According to one-shot HSE06 on r²SCAN+rVV10 orbitals and geometries, an m-Hf0.5Zr0.5O2 (111) slab in vacuum (P21/c, 5 cation layers) (alternating planes of hafnium and zirconium, uptake of 2 H2O per 49 Å² cell on each face) (remark: not checked against measurements; sensitive to the arrangement of H; the k-mesh can miss a band edge) has an ionization energy (IE) on the side with the higher vacuum energy of 7.58 eV, an ionisation potential referenced to the lower of the two faces' vacuum levels of 7.55 eV, an E_vac − E_CBM at the surface with the higher vacuum level of 2.01 eV, a depth of the conduction band minimum below the lower of the two surface vacuum levels of 1.97 eV and a calculated E_gap (counting any surface states) of 5.6 eV. According to HSE06 on r²SCAN+rVV10 geometries, a free-standing (001) film of 6 cation layers cut from polar orthorhombic (Pca21) ZrO2 (polar axis c, with 1 H2O taken up on each face per 27 Å² cell, faces named by its polarization as cut) (remark: not checked against measurements; the film left that phase as it relaxed, and what it became depends on the search; sensitive to the arrangement of H; the k-mesh can miss a band edge) has an ionization potential (IP) on the positive-polarization side of 7.78 eV, an ionisation potential at the negatively polarised face of 7.87 eV, an electron affinity (positive polarization face) of 2.44 eV, an EA (negative polar face) of 2.53 eV and a calculated E_gap (counting any surface states) of 5.3 eV. At the HSE06 on r²SCAN+rVV10 geometries level, a freestanding (110)-oriented tetragonal HfO2 (P42/nmc) thin film with a thickness of 6 cation layers (orientation referred to a 3.6 Å × 3.6 Å × 5.2 Å cell, 2×1 periodic cell, uncovered faces, symmetry kept fixed) (remark: this method missed its lab check; keeps its phase only while its symmetry is held; the k-mesh can miss a band edge) shows an ionisation energy I from bulk Ev (mean of top and bottom faces) of 9.04 eV.